First-principles data

| Formula | Space group | System | Functional | Density of states within about 0.4 eV of the Fermi level [states/eV per atom] |
|---|---|---|---|---|
| La$_3$Ga | P6$_3$/mmc | Al-on-Ga substitution, 1/6 substitution | GGA-PBEsol | 1.082 |